When the etch step (*Ge)GeF3 + H2O(g) → *GeH + GeF3(OH)(g) (H2O breaking the last Ge-Ge back bond; once the site has reacted with 2 HF) on hydrogen-terminated germanium (111) with one Ge-H bond per top-layer atom (in-plane cell area of 1.25 nm²) is calculated with HSE06-D3(BJ)//r2SCAN+rVV10 (remark: its k-points omit Γ, so the gap may be too wide; may include the relief of strain in an etched pit), the calculated electronic band gap of the thin slab model at the end of the step, including surface states, with any evolved gas removed is 1.90 eV, the highest occupied eigenvalue of the reacted slab, referenced to the vacuum level, with no gas-phase products present is -4.89 eV and the vacuum-referenced energy of the slab's lowest unoccupied state after reaction and desorption of any volatile product is -3.00 eV.
We ran DFT-HSE06 on the O-Zn pair (O_N–Zn_Al) in w-aluminum nitride (charge +1, spin 1/2, about Cs symmetry, nucleus: Zn with 3 N at 1.92 to 2.13 Å and 1 O at 2.15 Å, part of the defect, 2.13 Å from the atom with the most spin) and found that its quadrupole coupling constant of ⁶⁷Zn is -44.9 MHz, its η_Q is 0.55, its net unpaired spin inside the atomic Voronoi polyhedron is 0.053 electrons, its PAW-sphere s spin population of the atom is -0.017 electrons, its spin-up minus spin-down p occupation in the atom's PAW sphere is 0.026 electrons and its d-orbital spin population in the atom's PAW sphere is 0.051 electrons.
We ran PBEsol ΔSCF on r2SCAN+rVV10 geometries on an N atom (bonded to 2 C and Al, and to Rh of the surface; one of 3 alike) of intact adsorbed Al(NMe2)3 on pristine rhodium (111) substrate (surface concentration Γ = 1.01 nm⁻²) (remark: not checked against measurements) and found that its core-level N 1s binding-energy shift (relative to N bonded to 2 C and Al in gaseous Al(NMe2)3, after adding the adsorbate-free surface's work function) is 0.42 eV.
When an ordered monolayer of the alkyne C12H5F17 (R-C≡CH → RCC* + ½ H2, R = 1H,1H,2H,2H-perfluorodecyl) on bare TiN(100) (3.74 molecules per nm², 2 per cell) is calculated with BEEF-vdW on rev-vdW-DF2 geometries (remark: not checked against measurements), the average reaction energy per adsorbate (uncoated surface and gas as reference, negative = favourable) is -1.08 eV and the bare-substrate work function is 3.14 eV.
When an isolated (10-11)-oriented La2O3 film with 6 cation layers, taken from the hexagonal P-3m1 structure (indices based on a 3.9 × 3.9 × 6.1 Å unit cell, 2×1 supercell, coverage of 3 HF per 55 Å² on each side) is calculated with one-shot HSE06 on r2SCAN+rVV10 orbitals and geometries (remark: not checked against measurements; sensitive to the arrangement of H; the k-mesh can miss a band edge), the bulk-referenced electron affinity (average of the two surfaces) is 1.50 eV.
When the reaction Ir(Me-amd)(CO)2* → Ir(CO)2* + Me-amd* on Ir(111) precovered with 23.0 B per nm² (1.61 nm² cell, Me-amd: N,N'-dimethylacetamidinate) is calculated with rev-vdW-DF2 (remark: this method missed its lab check on clean surfaces' barriers; the layer has a lower arrangement that the search missed; the barrier may be far too high, as the path may not begin at the reactant's lowest pose; the search may have missed a lower arrangement of the layer; DFT didn't follow the whole path; it binds differently on the clean surface), the change in apparent activation energy relative to the clean surface, both measured from the gas phase is 1.09 eV.
We ran RPBE on rescaled r2SCAN geometries on an unsupported nanowire of diameter 0.59 nm with its axis along [001], made of ditungsten nitride in I4_1/amd (18 atoms/cell, cell formula W12N6) (remark: functionals differ widely on its moments) and found that its largest local magnetic moment on any atom is 0.00 Bohr magnetons.
When Be-doped InAlP2 (P-4m2, 1.4×10²¹ cm⁻³, 12.5% of In sites substituted) (ordered alloy, periodically repeated neutral dopants, lattice constants fixed at the undoped r2SCAN values, no SOC) is calculated with TASK on r2SCAN geometries (remark: not checked against measurements), the E_F depth below E_V (undoped host in the RBA, same hole density p) is 0.307 eV and the electronic density of states at E_F from the undoped band structure, held rigid with the same number of valence band holes is 9e+21 per eV per cm³.
We ran r2SCAN on HSE06 geometries on the Mg-Cu pair (Mg_Si–Cu_i) in alpha-quartz silica in P3_221 (charge +2, spin 3/2, about C1 symmetry, nucleus: O with 2 Si at 1.60 to 1.63 Å, 5.28 Å from the atom with the most spin) (remark: in a test radical the isotropic part was over 25% off the all-electron value) and found that its isotropic part of the ¹⁷O hyperfine tensor is -5.37 MHz and its axial component of the ¹⁷O hyperfine tensor, (A∥ − A_iso)/2 is -6.84 MHz.
We ran LAK ΔSCF on r2SCAN geometries on an Al atom (bonded to 1 O at 1.87 Å and 7 Ti at 2.74 to 3.10 Å; 3.2 Å from the defect's centre; in the electrode's outer plane) at La on Ti's site (0.5 Å outside the electrode's outer plane) in a stack of monoclinic HfO2(001) between Ti3AlC(001) electrodes (remark: atoms' shifts narrowly missed their lab check; one small model of the interface; atoms move off their sites; the stack's own moments are left out) and found that its Al 2p BE (vs. E_F, calibrated to one measured line) is 72.43 eV.
When an O atom (bonded to 1 Ga and 2 Zn; 2.95 Å from the defect) at an O vacancy holding two H (charge +2; as one H on metal and a hydroxyl; the missing O was bonded to 4 Zn; nearest metals Zn at 1.9 Å, Zn at 2.0 Å, Zn at 2.4 Å, Zn at 2.7 Å and Zn at 3.5 Å) in amorphous GaZnO_x (Ga/Zn = 1/5) is calculated with HSE06 on r2SCAN geometries (remark: such values missed their lab check; a learned potential made the glass), the ¹⁷O quadrupolar coupling constant C_Q is 5.78 MHz.
When Ru_i in amorphous WO3 (ensemble mean over amorphous models, lowest-energy site in each) is calculated with r2SCAN+rVV10 on r2SCAN geometries (remark: not checked against measurements; a learned potential made the glass; charge or spin leaves the guest in some cells; inside a band), the (+/0) level relative to the valence band maximum is 2.81 eV.
When a suspended (100)-oriented film, 4.88 nm in thickness, of PtAl intermetallic in P2_13 (40 atomic planes, Al/Pt-terminated top and bottom, each cut 0.92 Å above the next Al/Pt plane, 300 K, J ∥ lower-σ in-plane <100> axis) is calculated with PBEsol on rescaled r2SCAN geometries (remark: not checked against measurements), the G_ball/W is 10.3 G₀/nm, the Sharvin conductance per unit area is 0.163 ×10¹⁵ S/m², the (G_bal/A)/(G_bal/A)_bulk is 0.782 and the σ/σ_bulk in the constant relaxation time approximation with τ = τ_bulk is 0.745.
When one HF molecule in borosilicate glass with four B to 15 Si (modelled as Si30B8O72) (at one cell's bottleneck, in a ring of 8 Si and 8 O atoms, centred 1.85 Å from the nearest atom of the undisturbed glass, closest contact H to O 1.63 Å) is calculated with rev-vdW-DF2 on r2SCAN+rVV10 geometries (remark: not checked against measurements; the glass is a bond-switching model), the permeation barrier (highest point on the lowest-barrier path through the glass, relative to the free gas) is 0.09 eV and the diffusion barrier (highest point on the lowest-barrier path through the glass, relative to the lowest-energy site) is 0.58 eV.
We ran HSE06 (partly with r2SCAN force constants) + T-matrix and Boltzmann transport on Li replacing Ga in indium gallium zinc oxide in R3m (ordered model, q = -2, n_def = 1×10²⁰ cm⁻³, T = 300 K, BTE-RTA without phonon-carrier scattering) (remark: the same calculation in r2SCAN missed its lab check on dopants that give free carriers; the defect's scattering is probably a little low; the real, disordered material conducts heat much less well) and found that its phonon MFP Λ at κ_cum/κ_L = 50% is 170 nm.
We ran LAK on r2SCAN geometries on a Ga atom (bonded to 4 O; 4.00 Å from the defect) at interstitial H (charge -1; as H on metal; nearest metals In at 1.9 Å, In at 2.1 Å, Ga at 2.8 Å, In at 3.0 Å and Ga at 3.0 Å) in In-Ga-Zn oxide (amorphous, 1:4:1 metal atomic ratio) (remark: such values missed their lab check; a learned potential made the glass; usually not the lowest form at this charge) and found that its ⁷¹Ga C_Q is 14.6 MHz.
We ran harmonic transition-state theory on RPBE//rev-vdW-DF2 on NH2 dissociation to NH + H on Mo(321) with 14.4 preadsorbed NH per nm² (A = 1.11 nm²) (remark: the barrier may be too high, as the path starts above the reactants' lowest state; the layer rearranges into a higher form than its reference, and a lower one may exist; the search may have missed a lower arrangement of the layer) and found that its base-10 logarithm of the forward reaction rate constant in s⁻¹ at 200 °C is -4.1, its base-10 logarithm of the forward reaction rate constant in s⁻¹ at 300 °C is -1.1, its base-10 logarithm of the forward reaction rate constant in s⁻¹ at 400 °C is 1.0 and its log10 of the reverse reaction rate per site in s⁻¹ at unit coverages and 300 °C is -1.2.
We ran HSE06 ΔSCF on r2SCAN geometries on Mo replacing Ti in rutile titanium dioxide in P4_2/mnm (charge +2, atom: Ti with 6 O at 1.87 to 2.12 Å, 3.6 Å from the defect) (remark: such values missed their lab check, which had only other elements) and found that its E_B(Ti 2p) − E_B(Ti 2p, perfect crystal) is -0.09 eV.
When Na replacing Al in corundum (aluminum oxide) (net spin moment: 2 μB for charge +2, 3 μB for charge +1, metastable defect configuration for charge +1) is calculated with DD-r2SCAN (remark: the spin is unsure; a lower electronic state was found; the carrier changes its orbital on the way; from an extrapolated curve; such barriers missed their lab check, and real ones can be far lower), the classical electron capture barrier at charge +2 from the configuration coordinate diagram is 0.95 eV.
When Cr replacing Si in zinc-blende Si0.5Ge0.5 (an ordered alloy, charge 0, spin 1, about Td symmetry, nucleus: Ge with 4 Si at 2.40 Å, 6.05 Å from the atom with the most spin, mean of 12 alike) is calculated with DFT-HSE06 (remark: may be spin-contaminated; the isotropic part lacks core polarization), the ⁷³Ge principal hyperfine coupling constant of smallest magnitude is 1.30 MHz, the ⁷³Ge principal hyperfine coupling constant of intermediate magnitude is 1.35 MHz and the principal component of A(⁷³Ge) with the largest absolute value is 3.11 MHz.
We ran ωB97M-V/SMD//B3LYP-D4 with no outer waters and a literature proton hydration energy on the reaction [Mn(H3SiO4)(H2O)5]⁺(aq) ⇌ [Mn(H3SiO4)(OH)(H2O)4](aq) + H⁺(aq) (ligand, in any protonation state: silicate) (remark: this method missed its lab check; the method's mean absolute error on like measurements is 4.1 log units) and found that its pK_a at 25 °C is 9.7 and its ΔG° of reaction at 25 °C is 55.2 kJ mol⁻¹.
We ran dielectric-dependent r2SCAN hybrid on r2SCAN geometries on He_i at the core of the undissociated 60° dislocation in silicon in Fd-3m (Burgers vector 1/2⟨110⟩, line along ⟨110⟩, glide plane (111), core structure: glide set, with a 5/7 ring and its core atoms paired along the line, one defect per 15.4 Å of line) (remark: the same calculation in r2SCAN missed its lab check) and found that its binding energy to the dislocation in charge state 0 (positive = attractive) is 0.80 eV.
When an In atom (neighbours O at 2.10, 2.12, 2.13, 2.14 and 2.37 Å; nearest metal In at 3.11 Å; 2.0 Å from the defect) with the most spin in its sphere at an O vacancy with one H 3.6 Å away (charge 0; as H on metal; the missing O was bonded to 4 In; the metals nearest to the vacant site are In at 2.0 Å, In at 2.2 Å, In at 2.4 Å, In at 2.5 Å and In at 3.5 Å) in amorphous InZnO_x (In/Zn = 5/1) is calculated with HSE06 on r2SCAN geometries (remark: not checked against measurements; a learned potential made the glass; it may ionize in a larger cell; this method's Ga and In couplings were 30 to 70% too small in two measured radicals; the isotropic part lacks core polarization; this form is never the stable one in HSE06), the isotropic hyperfine parameter a for In-115 is 1558 MHz, the ¹¹⁵In hyperfine interaction along the principal axis of weakest coupling is 1505 MHz, the principal ¹¹⁵In hyperfine coupling constant of intermediate magnitude is 1508 MHz and the ¹¹⁵In A-tensor principal value (largest by absolute value) is 1660 MHz.
When a suspended (110)-oriented film, 3.11 nm in thickness, of copper dialuminide in I4/mcm (29-layer slab, Al-terminated on both sides, outermost Al–Al interlayer spacing 1.35 Å before relaxation, ordered N adlayer on the top surface at 4.9 atoms/nm², transport along [001] at 300 K) is calculated with RPBE on rescaled r2SCAN geometries (remark: not checked against measurements), the G_ball/W is 25.4 G₀/nm, the Sharvin conductance per unit area is 0.619 ×10¹⁵ S/m², the (G_bal/A)/(G_bal/A)_bulk is 0.549, the σ/σ_bulk in the constant relaxation time approximation with τ = τ_bulk is 0.381 and the ballistic conductance normalised by that of the bare film for the same transport direction is 0.700.